DFT results

At the r2SCAN meta-GGA level, rhombohedral GaIn3AlN5 [R3m, rhombohedral] shows a mean electron effective mass of 0.08 electron masses. According to EV93, triclinic C16H11IO [P1, triclinic] (P = 2 GPa) has a mean electron effective mass of 2.78 electron masses. According to AK13, Nb2O5 [P-1] has a mean electron effective mass of 1.18 electron masses. In experiments on Nb2O5 (α), the electron mass is 4 m_e (oxygen-deficient, n-type, Seebeck effect). According to rev-vdW-DF2, triclinic CI5NS2 [P-1, triclinic] has a mean electron effective mass of 1.34 electron masses. At the HSE06 hybrid DFT level, tetragonal Sc2VAsO8 [I-4, tetragonal] (uniaxial [001] strain of +2%) shows a mean electron effective mass of 3.14 electron masses. According to r2SCAN meta-GGA, hexagonal Na3Ba3Sb2Bi [P-62m, hexagonal] (applied [11-20]–[0001] shear of +1.2%) has a mean electron effective mass of 0.24 electron masses. According to DFT (PBEsol), rhombohedral ScBiS3 [R3c, rhombohedral] (+1% equibiaxial strain in (0001)) (remark: doubtful) has a mean electron effective mass of 0.75 electron masses. According to TASK, trigonal Mg2SiS4 [P-3m1, trigonal] has a mean electron effective mass of 0.39 electron masses. At the MS0 level, orthorhombic GeSiO4 [Fdd2, orthorhombic] (+3% strain along [001], no Poisson relaxation) shows a mean electron effective mass of 0.48 electron masses. According to TASK, trigonal MoCl6 [P-31m, trigonal] (P = 1 GPa) has a mean electron effective mass of 1.18 electron masses. According to r2SCAN meta-GGA, rhombohedral CdCr2GeO6 [R3, rhombohedral] has a mean electron effective mass of 1.48 electron masses. According to r2SCAN+D3(BJ), tetragonal CSe2 [P42/mnm, tetragonal] (remark: doubtful) has a mean electron effective mass of 1.13 electron masses. At the r2SCAN meta-GGA level, orthorhombic Bi2TeO6 [Aea2, orthorhombic] (+0.75% equibiaxial strain in (001)) shows a mean electron effective mass of 0.48 electron masses. According to r2SCAN+D3(BJ), C4HN5 [P21/c] (+0.5% uniaxial strain along [100]) has a mean electron effective mass of 2.57 electron masses. According to r2SCAN meta-GGA, tetragonal Cu2MgGeSe4 [I-4, tetragonal] has a mean electron effective mass of 0.10 electron masses. According to DFT (PBEsol), triclinic Mg4TiSnO8 [P-1, triclinic] (-1% equibiaxial strain in (001)) has a mean electron effective mass of 0.92 electron masses. According to HSEsol, half-Heusler TiNiGe [F-43m] (+0.8% uniaxial strain along [111]) has a mean electron effective mass of 0.63 electron masses. According to rev-vdW-DF2, I2Br [C2] (+1% uniaxial strain along [100]) has a mean electron effective mass of 0.69 electron masses. According to DFT (PBEsol), tetragonal Hf3ZrO8 [I-42m, tetragonal] (+2% equibiaxial strain in (001)) has a mean electron effective mass of 0.77 electron masses. According to DFT (PBEsol), tetragonal Pb2HfSnO6 [P4/mmm, tetragonal] has a mean electron effective mass of 0.28 electron masses. According to HSE06 hybrid DFT, monoclinic BaMg2Si2O7 [C2/c, monoclinic] (+2% strain along [100], no Poisson relaxation) has a mean electron effective mass of 0.42 electron masses. According to DFT-LDA, trigonal SrVAsO6 [P312, trigonal] has a mean electron effective mass of 0.98 electron masses. According to HSE06 hybrid DFT, trigonal CaSnTeO6 [P312, trigonal] (uniaxial [1-100] strain of +2%) has a mean electron effective mass of 0.41 electron masses. According to r2SCAN meta-GGA, trigonal Hg3Mg5S7Se [P3m1, trigonal] has a mean electron effective mass of 0.19 electron masses. According to r2SCAN meta-GGA, CaZrSeO6 [P312] has a mean electron effective mass of 0.57 electron masses. According to r2SCAN meta-GGA, C18H8N4O2 [C2/m] (remark: doubtful) has a mean electron effective mass of 1.46 electron masses. According to r2SCAN+D3(BJ), monoclinic C10H10Cl4N2Pt [C2/m, monoclinic] has a mean electron effective mass of 2.76 electron masses. At the DFT-LDA level, orthorhombic BaGa2Se4 [Cccm, orthorhombic] (+2.25% equibiaxial strain in (010)) shows a mean electron effective mass of 0.40 electron masses. According to DFT (PBEsol), rhombohedral Al6Si5 [R-3c, rhombohedral] (P = 5 GPa) has a mean electron effective mass of 0.22 electron masses. According to DFT (PBEsol), tetragonal Mg2SnTe4 [I-42m, tetragonal] has a mean electron effective mass of 0.48 electron masses. At the DFT (PBEsol) level, trigonal LaYSn2Sb2O12 [P31m, trigonal] shows a mean electron effective mass of 0.50 electron masses. According to optPBE-vdW, LuTaO4 [Cmc21] has a mean electron effective mass of 1.69 electron masses.